Simulation summary

Crystal, System, Theory, Remark, Result
the reaction SiHCl2* → SiHCl* + Cl* on Si-terminated NiSi2(111), -, rev-vdW-DF2, not checked against measurements, reaction energy (each species adsorbed separately) -0.04 eV
"OH-terminated disordered RuO₂ layer on Ru(0001) at 3.8 OH/nm², modelling native ruthenium oxide", "reaction O-H* + HfCl4 → O-HfCl3* + HCl at a full inhibitor layer of (dimethylamino)trimethylsilane (bound by SiMe3(NMe2) + H* → SiC3H9* + C2H7N; 2.5 per nm²), 1.57 nm² cell", r2SCAN+rVV10, "not checked against measurements; one patch of a glass that a learned potential made; other bonds change too; the inhibitors move aside, over an unknown barrier", reaction energy (from the separated reactants to the separated products) -1.16 eV
clean Cu(111) surface, "reaction SiH(NMe2)3 → SiH(NMe2)2* + NMe2* (SiH(NMe2)3 = tris(dimethylamino)silane), 0.88 nm² cell", optB88-vdW//r2SCAN+rVV10, not checked against measurements, reaction energy (from the separated reactants to the adsorbed products) -0.45 eV
a-SiO₂ (4.1 OH/nm²), "reaction OH* + CF3C2H4SH → C3H4F3S* + H2O, 1.45 nm² cell", ωB97M-V//r2SCAN+rVV10, not checked against measurements; one patch of a glass that a learned potential made; the slab has a lower form, reaction energy (from the separated reactants to the adsorbed products) 0.12 eV; reaction energy (from the separated reactants to the separated products) 0.30 eV; desorption energy of the gaseous product 0.18 eV
clean Ru(0001) surface, "reaction [C4H10O3P]H* + Hf(NMe2)4 → [C4H10O3P]Hf(NMe2)3* + HNMe2 (Hf(NMe2)4 = tetrakis(dimethylamido)hafnium) at a full inhibitor layer of butylphosphonic acid (bound by BuPO3H2 → PC4H10O3* + ½ H2; 5.7 per nm²), less one molecule per cell,, 1.57 nm² cell", r2SCAN+rVV10, "not checked against measurements; a chelated product may be lower; a product has no bond to the surface, and might desorb; the reference layer relaxed to a lower form", reaction energy (from the separated reactants to the adsorbed products) -0.80 eV
decomposition of chemisorbed or physisorbed CH₃OH to surface-bound CH₃O and H on Al/Ni-terminated NiAl(110), -, rev-vdW-DF2, not checked against measurements, reaction energy (each species adsorbed separately) -0.56 eV
elementary step MoH₂* + * → MoH* + H* on Mo₅Si₃(110) with Si termination, -, rev-vdW-DF2, this method puts whole depositions too far uphill, reaction energy (each species adsorbed separately) -0.04 eV
CH₃* → CH₂* + H* on CH₃-precovered Mo(110) (5.3 CH₃/nm²), 1.12 nm² cell, r2SCAN+rVV10//rev-vdW-DF2, "not checked against measurements; the layer rearranges into a higher form than its reference, and a lower one may exist", reaction energy (each species adsorbed separately) -0.63 eV
bare C54-TiSi2(001), "reaction Hf(NMe2)4 → Hf(NMe2)3* + NMe2* (Hf(NMe2)4 = tetrakis(dimethylamido)hafnium) at a full inhibitor layer of trimethoxy(propyl)silane (bound by Si(nPr)(OMe)3 → SiC5H13O2* + CH3O*; 1.3 per nm²), 1.57 nm² cell", r2SCAN+rVV10, not checked against measurements; the slab has a lower form, reaction energy (from the separated reactants to the adsorbed products) -0.29 eV
conversion of adsorbed NH₂ and adsorbed oxygen into adsorbed NH and adsorbed OH on Rh(111), -, RPBE//rev-vdW-DF2, not checked against measurements, reaction energy (each species adsorbed separately) 0.11 eV
dissociation of adsorbed Ir(CH₂CHCH₂)₂ into adsorbed Ir(CH₂CHCH₂)(CH₂CCH₂) and an adsorbed H atom on Si-terminated IrSi(011) (axes b < a < c), -, RPBE//rev-vdW-DF2, this method puts whole depositions too far uphill, reaction energy (each species adsorbed separately) -0.27 eV
"Si(100)-(2×1), with one Cl on each dimer atom", "etch step (*Si)2GeCl2 → the surface without it + GeCl2(g) (GeCl2 leaving; once the site has reacted with 1 Cl2; Ge in place of the reacting Si atom), 1.18 nm² cell", rev-vdW-DF2//r2SCAN+rVV10, not checked against measurements; includes the strain of a crowded layer, "reaction energy (to the adsorbed products, before desorption) 0.07 eV"
reaction Ru(Me-amd)2(CO)2* → Ru(CH3NC(CH3)NCH2)(Me-amd)(CO)2* + H* on Al-terminated RuAl(100), "Me-amd: N,N'-dimethylacetamidinate", rev-vdW-DF2, this method puts whole depositions too far uphill, reaction energy (each species adsorbed separately) -1.89 eV
dissociation of cyclo[CH(SiI₃)CHCHCHCH]* into cyclo[CH(SiI₂)CHCHCHCH]* and I* on the Si-terminated PtSi(011) surface (axes b < a < c), -, rev-vdW-DF2, not checked against measurements, reaction energy (each species adsorbed separately) -1.23 eV
the reaction N2* → 2 N* on Al-terminated Al3Ti(110), -, RPBE//rev-vdW-DF2, not checked against measurements, reaction energy (each species adsorbed separately) -1.82 eV
a-Al₂O₃ (7.2 OH/nm²), "reaction Hthd → thd* + H* (by O-H scission; Hthd = 2,2,6,6-tetramethyl-3,5-heptanedione (enol)), 2.22 nm² cell", ωB97M-V//r2SCAN+rVV10, not checked against measurements; one patch of a glass that a learned potential made; the slab has a lower form, reaction energy (from the separated reactants to the adsorbed products) -0.64 eV
bond scission of adsorbed SiHF that gives SiF* and H* on tungsten (110), -, optB88-vdW//rev-vdW-DF2, not checked against measurements, reaction energy (each species adsorbed separately) -0.45 eV
the reaction CNH2* → CNH* + H* on Si-terminated NbSi2(10-12), -, rev-vdW-DF2, not checked against measurements; the surface itself rearranges, reaction energy (each species adsorbed separately) -0.47 eV
a-HfO₂ with 6.7 OH/nm², "reaction O-H* + O-Hf(C5H5)(NMe2)2* → (O)2Hf(C5H5)(NMe2)* + HNMe2 (later ligand exchange; following O-H* + HfCp(NMe2)3 → O-Hf(C5H5)(NMe2)2* + HNMe2; the grafted Hf is bonded to one O and one OH of the surface), 1.19 nm² cell", ωB97M-V//r2SCAN+rVV10, not checked against measurements; one patch of a glass that a learned potential made, "reaction energy (to the separated products) -0.49 eV; reaction energy (to the adsorbed products, before desorption) -0.22 eV"
surface step SiH₃N(CH₃)₂(ads) → N(CH₃)₂(ads) + SiH₃(ads) on CsCl-structured RuSi(110) with mixed Ru/Si termination, -, rev-vdW-DF2, not checked against measurements, reaction energy (each species adsorbed separately) 0.64 eV
amorphous Si₃N₄ surface with 4.3 NH₂ nm⁻² and 4.3 NH nm⁻², "reaction N-H* + Mo(PhEt)2 → N-Mo(PhEt)(PhEt·H)* (Mo(PhEt)2 = bis(ethylbenzene)molybdenum), 1.16 nm² cell", optB88-vdW//r2SCAN+rVV10, not checked against measurements; a structure isn't fully relaxed; its edge-sharing tetrahedra may be unusually reactive; one patch of a glass that a learned potential made; the slab has a lower form, "reaction energy (from the separated reactants to the adsorbed products, with the surface annealed) -0.07 eV"
the reaction CCCC* → CCC* + C* on Al-terminated Al3Ta(110), -, RPBE//rev-vdW-DF2, not checked against measurements, reaction energy (each species adsorbed separately) -0.71 eV
the reaction CH3C(CH2)N* → CH2C(CH2)N* + H* on Si-terminated TaSi2(10-12), -, rev-vdW-DF2, not checked against measurements; the surface itself rearranges, reaction energy (each species adsorbed separately) 0.41 eV
reaction Ti(CH3)2Cp2* → Ti(CH2)(CH3)Cp2* + H* on Si-terminated TiSi(210) (axes b < c < a), -, rev-vdW-DF2, this method puts whole depositions too far uphill, reaction energy (each species adsorbed separately) -0.46 eV
otherwise bare Si(001)-2×1 surface with rebonded SB-type steps, "reaction H* + H* → H2(g) (recombinative desorption) at the two atoms of the upper terrace's last dimer (Ge-H and Ge-H), 4.73 nm² cell", HSE06-D3(BJ)//r2SCAN+rVV10, "not checked against measurements; a structure isn't fully relaxed; the steps were kept buckled, though a level form with spins is lower in some methods", "reaction energy (to the separated products) 1.26 eV; reaction energy (to the adsorbed products, before desorption) 1.17 eV; desorption energy of the gaseous product 0.09 eV"
bond scission of adsorbed CH₃N(CH₂)CH₂CH(CH₃)O that gives CH₃N(CH)CH₂CH(CH₃)O* and H* on nickel (111), -, r2SCAN+rVV10//rev-vdW-DF2, not checked against measurements, reaction energy (each species adsorbed separately) -0.01 eV
bond scission of adsorbed CH₃CHOH that gives CH₂CHOH* and H* on cobalt (0001), -, RPBE//rev-vdW-DF2, not checked against measurements, reaction energy (each species adsorbed separately) -0.13 eV
"CH₃CCHC(ads) → CH₂CCHC(ads) + H(ads) on NiSi(010) (Ni/Si termination, b < a < c)", -, r2SCAN+rVV10//rev-vdW-DF2, not checked against measurements, reaction energy (each species adsorbed separately) 0.13 eV
COOH dissociation into CO and OH on the Al-terminated (110) surface of γ-TiAl, -, rev-vdW-DF2, not checked against measurements, reaction energy (each species adsorbed separately) -1.38 eV
reaction Mo(N(CH3)2)4(NH)* → Mo(HN(CH3)2)(N(CH3)2)3N* on Mo/N-terminated β-Mo2N(001), -, r2SCAN+rVV10//rev-vdW-DF2, this method puts whole depositions too far uphill, reaction energy (each species adsorbed separately) 0.37 eV
"amorphous Si₂N₂O surface model with NH₂, OH and NH groups at respective areal densities of 1.7, 3.4 and 3.4 nm⁻²", "reaction PH2(tBu) → C4H10P* + H* (by P-H scission, with the H going to the surface's N or O, opening one of the surface's Si-N bonds; PH2(tBu) = (tert-butyl)phosphine), 1.18 nm² cell", ωB97M-V//r2SCAN+rVV10, not checked against measurements; its edge-sharing tetrahedra may be unusually reactive; one patch of a glass that a learned potential made; the slab has a lower form, "reaction energy (from the separated reactants to the adsorbed products, with the surface annealed) -0.47 eV"
"native oxide of tungsten, modeled as amorphous WO₃ with 4.1 OH per nm²", "reaction O-H* + RuO4 → O-RuO3(OH)*, 1.46 nm² cell", HSE06-D3(BJ)//r2SCAN+rVV10, not checked against measurements; one patch of a glass that a learned potential made; the product isn't quite the equation's, reaction energy (from the separated reactants to the adsorbed products) 0.31 eV